DFT results

formula, space group, case, method, remark, result
HfSiO4, I41/amd, "P on Si's site next to P on Si's site, charge -1, spin 1/2, about C1 symmetry, nucleus: O with 1 P at 1.72 Å and 2 Hf at 2.11 to 2.12 Å, 1.72 Å from the atom with the most spin, the higher in isotropic coupling's size of 2 such", r2SCAN on HSE06 geometries, this charge is never the stable one; in a test radical the isotropic part was over 25% off the all-electron value, Fermi contact hyperfine coupling a_iso of ¹⁷O -107 MHz; anisotropic ¹⁷O hyperfine coupling constant b (A∥ = a + 2b) -16.9 MHz
monoclinic zirconium oxide, P2₁/c, "Ta_Zr-Ge_Zr, charge 0, spin 1/2, about C1 symmetry, nucleus: O with 3 Zr at 2.10 to 2.22 Å, 2.42 Å from the atom with the most spin", r2SCAN on HSE06 geometries, this charge is never the stable one; in a test radical the isotropic part was over 25% off the all-electron value, Fermi contact hyperfine coupling a_iso of ¹⁷O -41.2 MHz; anisotropic ¹⁷O hyperfine coupling constant b (A∥ = a + 2b) -8.85 MHz
α-Al2O3, R-3c, "Ca on Al's site next to interstitial H, charge +2, spin 1, about C1 symmetry, nucleus: O with 3 Al at 1.87 to 1.97 Å, 1 O at 2.14 Å and 1 Ca at 2.16 Å, 5.79 Å from the atom with the most spin", DD-PBE0 on HSE06 geometries, -, Fermi contact hyperfine coupling a_iso of ¹⁷O -36.1 MHz; anisotropic ¹⁷O hyperfine coupling constant b (A∥ = a + 2b) -38.7 MHz; ¹⁷O quadrupole coupling constant -7.51 MHz; spin density integrated over the atom's Voronoi cell 0.464 electrons
HZO, Pc, "Sc_Hf-N_O, polar orthorhombic phase, Hf and Zr in alternate (001) planes, charge +1, spin 1/2, on the O site with 2 Hf and 1 Zr at a mean 2.11 Å, about C1 symmetry, nucleus: O with 2 Hf at 2.12 to 2.29 Å and 2 Zr at 2.16 to 2.19 Å, 2.52 Å from the atom with the most spin", HSE06, -, Fermi contact hyperfine coupling a_iso of ¹⁷O -6.01 MHz; anisotropic ¹⁷O hyperfine coupling constant b (A∥ = a + 2b) -2.73 MHz; ¹⁷O quadrupole coupling constant -1.52 MHz; EFG asymmetry parameter η 0.68; spin density integrated over the atom's Voronoi cell 0.014 electrons; integrated s spin density inside the atomic PAW sphere 0.001 electrons
monoclinic gallia, -, "Li_Ga-Al_Ga, charge +1, spin 3/2, on the Ga site with 4 O at a mean 1.84 Å and the Ga site with 6 O at a mean 2.00 Å, about C1 symmetry, nucleus: O with 2 Ga at 1.90 to 2.01 Å and 1 Li at 1.92 Å, 2.97 Å from the atom with the most spin", HSE06, the ground state is unsure, Fermi contact hyperfine coupling a_iso of ¹⁷O -20.4 MHz; anisotropic ¹⁷O hyperfine coupling constant b (A∥ = a + 2b) -41.7 MHz; ¹⁷O quadrupole coupling constant -12.3 MHz; EFG asymmetry parameter η 0.52; spin density integrated over the atom's Voronoi cell 0.819 electrons; integrated s spin density inside the atomic PAW sphere 0.014 electrons
baddeleyite-type hafnium dioxide, -, "V_O-Lu_Hf, charge 0, spin 1/2, on the O site with 3 Hf at a mean 2.08 Å, about C1 symmetry, nucleus: O with 3 Hf at 2.10 to 2.26 Å and 1 Lu at 2.27 Å, 4.48 Å from the atom with the most spin", DD-PBE0 on HSE06 geometries, -, Fermi contact hyperfine coupling a_iso of ¹⁷O -10.4 MHz; anisotropic ¹⁷O hyperfine coupling constant b (A∥ = a + 2b) -3.76 MHz; ¹⁷O quadrupole coupling constant 1.51 MHz; spin density integrated over the atom's Voronoi cell 0.050 electrons
alpha-quartz SiO2, P3221, "Al on Si's site next to Hf on Si's site, charge 0, spin 1/2, about C1 symmetry, nucleus: O with 1 Si at 1.62 Å and 1 Al at 1.73 Å, 2.38 Å from the atom with the most spin", r2SCAN on HSE06 geometries, "HSE06, which gave the structure, may spread the hole too far; in a test radical the isotropic part was over 25% off the all-electron value", Fermi contact hyperfine coupling a_iso of ¹⁷O -47.4 MHz; anisotropic ¹⁷O hyperfine coupling constant b (A∥ = a + 2b) -48.5 MHz
wurtzite zinc(II) oxide, P6₃mc, "Na_Zn-Ag_Zn, charge -1, spin 1/2, about Cs symmetry, nucleus: O with 2 Zn at 1.92 Å, 1 Ag at 2.02 Å and 1 Na at 2.25 Å, 2.02 Å from the atom with the most spin", DD-PBE0 on HSE06 geometries, sensitive to the k-mesh, Fermi contact hyperfine coupling a_iso of ¹⁷O -34.4 MHz; anisotropic ¹⁷O hyperfine coupling constant b (A∥ = a + 2b) -45.8 MHz; ¹⁷O quadrupole coupling constant -5.76 MHz; spin density integrated over the atom's Voronoi cell 0.282 electrons
MgO, Fm-3m, "B on Mg's site next to F on O's site, charge +1, spin 1/2, about Cs symmetry, nucleus: O with 1 B at 1.51 Å and 5 Mg at 2.09 to 2.46 Å, 1.51 Å from the atom with the most spin", PBEsol on HSE06 geometries, -, Fermi contact hyperfine coupling a_iso of ¹⁷O -54.5 MHz; anisotropic ¹⁷O hyperfine coupling constant b (A∥ = a + 2b) -4.31 MHz; ¹⁷O quadrupole coupling constant -4.22 MHz; spin density integrated over the atom's Voronoi cell 0.033 electrons
cubic indium sesquioxide, -, "Os_In defect, charge +1, spin 1, on the In site with 6 O at a mean 2.18 Å, about Ci symmetry, nucleus: O with 1 Os at 1.99 Å and 3 In at 2.22 to 2.29 Å, 1.99 Å from the atom with the most spin, mean of 2 alike", DD-PBE0 on HSE06 geometries, -, Fermi contact hyperfine coupling a_iso of ¹⁷O -1.99 MHz; anisotropic ¹⁷O hyperfine coupling constant b (A∥ = a + 2b) 4.20 MHz; ¹⁷O quadrupole coupling constant -2.86 MHz; spin density integrated over the atom's Voronoi cell 0.104 electrons
tetragonal germanium oxide, -, "Mo_Ge defect, charge +1, spin 1/2, about D2h symmetry, nucleus: O with 3 Ge at 1.88 to 1.92 Å, 3.45 Å from the atom with the most spin, mean of 4 alike", HSE06, -, Fermi contact hyperfine coupling a_iso of ¹⁷O -4.40 MHz; anisotropic ¹⁷O hyperfine coupling constant b (A∥ = a + 2b) -0.97 MHz; ¹⁷O quadrupole coupling constant 8.13 MHz; EFG asymmetry parameter η 0.09; spin density integrated over the atom's Voronoi cell 0.005 electrons; integrated s spin density inside the atomic PAW sphere 0.001 electrons